[DD-r2SCAN] wurtzite gallium mononitride, F_N–Ge_Ga, spin magnetic moments of 0 and 1 μB in charge states +3 and +2, respectively (remark: one charge is never the lowest (negative U); the pair isn't bound at some charges): mass-weighted displacement ΔQ between the charge states (+3/+2) = 4.03 amu^½ Å, largest displacement of an atom between the charge states (+3/+2) = 0.80 Å
[DD-r2SCAN] α-aluminum(III) oxide, As_O, spin magnetic moments of 0 and 1 μB in charge states +5 and +4, respectively (remark: it has rearranged away from the named sites; an unsure charge correction): mass-weighted displacement ΔQ between the charge states (+5/+4) = 1.56 amu^½ Å, largest displacement of an atom between the charge states (+5/+4) = 0.14 Å
[DD-r2SCAN] 4H-carborundum, Zn_Si, Si h site, spin polarization 2 μB at q=0, 1 μB at q=-1, metastable at q=0 and q=-1 (remark: the spin is unsure): mass-weighted displacement ΔQ between the charge states (0/-1) = 0.97 amu^½ Å, largest displacement of an atom between the charge states (0/-1) = 0.09 Å
[HSE06] interstitial H near the interface of orthorhombic HfO2(100) on amorphous SiO2, 6.1 Å into the orthorhombic HfO2 from interface 2, bonded to 1 O at charge +1, bonded to 2 Hf at charge -1 (remark: one site in one model; its depth differs with its charge; this method missed its lab check; includes rebonding): mass-weighted displacement ΔQ between the charge states (+1/-1) = 8.0 amu^½ Å
[HISS] baddeleyite-type hafnium(IV) oxide, W_i, spin magnetic moments of 0 and 1 μB in charge states +2 and +1, respectively: mass-weighted displacement ΔQ between the charge states (+2/+1) = 6.54 amu^½ Å, largest displacement of an atom between the charge states (+2/+1) = 0.37 Å